Computed values

Al3Ca3SbSi2O14 in P321, no. 150 by r²SCAN+U, scaled to measurement → Mn²⁺ emission energy (r2SCAN+U) 1.96 eV
Ba3Pt8Tl in R3m by GGA-PBEsol → magnetization M 0.00 μ_B/atom
Sn6SiO8 in F-43m by derived from HSE06, and from the study of self-trapping (r²SCAN, with the carrier's self-interaction removed), with any spin-orbit correction → calculated Eg (incl. any SOC shift) − STH level depth 1.69 eV
CaCu6Ge2 in P4/mmm by r²SCAN → magnetization M 0.00 μ_B/atom
NaBa3SbO6 in R-3c by HSE → E_f -2.33 eV atom⁻¹
Ta5ZrC6 in C2/m, no. 12, (10-1)-oriented surface by the study of adsorption in HSE06+D4 (starting from r²SCAN's structures) → O adsorption energy (HSE06+D4) 0.00 eV
Ca2Sb2S5 in P2_1/c, no. 14 by a fit to the RPA's screening (on r²SCAN's bands) → screening parameter μ 1.22 Å⁻¹
Th3SrN4 in P6_3/mmc, no. 194, spin-restricted by r²SCAN → ρ 9.82 g/cm³, E_coh per atom 6.46 eV atom⁻¹, total density of states (TDOS) at EF 0.283 per eV per atom